Computed values

Calculations on AlGaP₂ (space group Pmn2₁, no. 31) (+1.5% biaxial strain in the (001) plane) with GGA-PBEsol yield a lattice parameter along the a axis of 3.916 Å, a b-axis lattice constant of 7.831 Å and a c of 5.372 Å.
Calculations on Sr substituting for K in KRb2Au3Sb2 (space group R-3m) (1 in 4) with r²SCAN yield a lattice parameter along the a axis of 6.564 Å, a c of 21.39 Å, a doped-site bond distance d_avg, averaged over the 18 nearest neighbours of 4.021 Å and a change in average atomic volume of 0.066 %.